Sb$_3$Te$_2$Se$_2$ in C2/m, (001) surface plane, 14.3 Å film | optB88-vdW (remark: doubtful: it includes the strain energy of another functional's geometry) | γ$_{surf}$: 0.29 J m-2
AuCsSe$_3$ in C2/c, (110) surface plane, 11.0 Å film | hybrid DFT (HSE06) | γ$_{surf}$: 0.09 J m-2
Hf4CuZn in P4/mcc, (101) surface, 3.9 Å film | PET-OMat-S (machine-learned potential) | γ$_{surf}$: 1.66 J m-2
AlCo$_2$Zr$_2$ in Immm, (100) surface plane, 6.0 Å film | DFT (PBEsol) | γ$_{surf}$: 2.16 J m-2
AlZnPS in R3m, (11$\bar{2}$0) surface plane, 13.4 Å film | DFT (r2SCAN) | γ$_{surf}$: 0.79 J m-2
Pd$_4$Mn in I4/m, (110) surface plane, 12.9 Å film | hybrid DFT (HSE06) (remark: not the ground state; doubtful: it includes the strain energy of another functional's geometry) | γ$_{surf}$: 1.65 J m-2
Sn$_4$CuCo in R$\bar{3}$m, (11$\bar{2}$0) surface plane, 4.4 Å film | r2SCAN+rVV10 | γ$_{surf}$: 0.94 J m-2
ZrSc$_2$O in P6$_3$/mmc, (10$\bar{1}$0) surface plane, 10.9 Å film | DFT (r2SCAN) | γ$_{surf}$: 1.71 J m-2
BaIrGa2 in P63/mmc, (10-10) surface, 11.1 Å film | r2SCAN+D3(BJ)-ATM+SOC | γ$_{surf}$: 1.14 J m-2
Ag$_2$RhZr in I4/mmm, (100) surface plane, 3.8 Å film | HSEsol (remark: doubtful: it includes the strain energy of another functional's geometry) | γ$_{surf}$: 1.77 J m-2
GaRbSbH in P3m1, (11$\bar{2}$0) surface plane, 6.5 Å film | DFT (LDA) (remark: doubtful: it includes the strain energy of another functional's geometry) | γ$_{surf}$: 0.54 J m-2
AlIr$_2$W in P4/mmm, (110) surface plane, 10.0 Å film | r2SCAN+SOC (remark: doubtful: it includes the strain energy of another functional's geometry) | γ$_{surf}$: 3.05 J m-2
NiPt$_4$Co$_3$ in I4/mmm, (100) surface plane, 3.8 Å film | DFT (PBEsol) | γ$_{surf}$: 2.51 J m-2
AuPd$_8$ in I4/mmm, (100) surface plane, 12.4 Å film | WC (remark: doubtful: it includes the strain energy of another functional's geometry) | γ$_{surf}$: 2.01 J m-2
Sn$_2$InSe$_4$ in I$\bar{4}$2d, (110) surface plane, 10.4 Å film | PET-MAD-S 1.6 (machine-learned potential) | γ$_{surf}$: 0.31 J m-2
Pd$_6$Ca$_8$Sr in R$\bar{3}$, (11$\bar{2}$0) surface plane, 8.6 Å film | hybrid DFT (HSE06) (remark: doubtful: it includes the strain energy of another functional's geometry) | γ$_{surf}$: 0.69 J m-2
orthorhombic CaPtH4(001) surface in No. 71, 10.2 Å film | DFT (r2SCAN) | γ$_{surf}$: 0.22 J m-2
Al5P3Sb2 in Imm2, (100) surface, 4.1 Å film | r2SCAN+rVV10 (remark: doubtful: it includes the strain energy of another functional's geometry) | γ$_{surf}$: 0.74 J m-2
Cd$_2$MgS$_2$Te in P3m1, (11$\bar{2}$0) surface plane, 10.6 Å film | hybrid DFT (HSE06) | γ$_{surf}$: 0.28 J m-2
Ni$_2$Pt$_2$CoMn in P2/m, (001) surface plane, 19.0 Å film | DFT (r2SCAN) | γ$_{surf}$: 1.36 J m-2
Mo$_2$NbTiN$_4$ in P$\bar{6}$m2, (11$\bar{2}$0) surface plane, 7.1 Å film | DFT (PBEsol) | γ$_{surf}$: 2.85 J m-2
NbTa$_8$ in I4/mmm, (110) surface plane, 13.9 Å film | MACE-MPA-0 (machine-learned potential) | γ$_{surf}$: 2.24 J m-2
CuPt$_5$ in C2/m, (100) surface plane, 11.6 Å film | optB88-vdW (remark: doubtful: it includes the strain energy of another functional's geometry) | γ$_{surf}$: 2.01 J m-2
AlRu$_2$Ce$_2$ in Cmce, (010) surface plane, 9.9 Å film | MACE-MPA-0 (machine-learned potential) | γ$_{surf}$: 1.08 J m-2